According to DFT (r2SCAN), tetragonal Ni3La2Sb4 [P-4m2] has a N(EF) with SOC of 0.44 per eV per atom.
According to r2SCAN+rVV10, monoclinic Au2CeCl6 [C2/c] has a N(EF) with SOC of 0.78 per eV per atom.
According to DFT (r2SCAN), tetragonal SnZrSc [P4/nmm] has a N(EF) with SOC of 0.52 per eV per atom.
According to DFT (r2SCAN), rhombohedral SnSc2P [R-3m] has a N(EF) with SOC of 0.36 per eV per atom.
According to DFT (r2SCAN), monoclinic GaIrY2 [P21/m] has a N(EF) with SOC of 0.81 per eV per atom.
At the DFT (r2SCAN) level, orthorhombic Cu2PtY6 [Immm] shows a N(EF) with SOC of 0.86 per eV per atom and a cohesive energy including spin-orbit coupling of 4.54 eV atom⁻¹.
According to DFT (r2SCAN), monoclinic Mo3U2Si4 [P21/c] has a N(EF) with SOC of 0.62 per eV per atom.
According to r2SCAN+rVV10, monoclinic PaScRb2Se4 [P2/m] has a N(EF) with SOC of 0.46 per eV per atom.
At the DFT (r2SCAN) level, tetragonal FeTa2 [I4/mmm] shows a N(EF) with SOC of 0.40 per eV per atom and a cohesive energy including spin-orbit coupling of 6.60 eV atom⁻¹.
According to DFT (r2SCAN), orthorhombic PtRh2Mg5 [Pbam] has a N(EF) with SOC of 0.42 per eV per atom and a cohesive energy including spin-orbit coupling of 3.54 eV atom⁻¹.
According to DFT (r2SCAN), tetragonal SnAl3Pt4La2 [P-4m2] has a N(EF) with SOC of 0.55 per eV per atom.
According to DFT (r2SCAN), In6Ga2Bi [C2/m] has a N(EF) with SOC of 0.40 per eV per atom.
At the DFT (r2SCAN) level, tetragonal Ni9SiSb2 [P4/mmm] shows a N(EF) with SOC of 0.64 per eV per atom.
At the DFT (r2SCAN) level, tetragonal Pt3VLa2Si4 [P-4m2] shows a N(EF) with SOC of 0.24 per eV per atom and a cohesive energy including spin-orbit coupling of 5.71 eV atom⁻¹.
According to DFT (r2SCAN), orthorhombic CrW2 [Cmcm] has a N(EF) with SOC of 0.44 per eV per atom and a cohesive energy including spin-orbit coupling of 6.08 eV atom⁻¹.
According to DFT (r2SCAN), cubic IrRhP [F-43m] has a N(EF) with SOC of 0.28 per eV per atom and a cohesive energy including spin-orbit coupling of 5.66 eV atom⁻¹.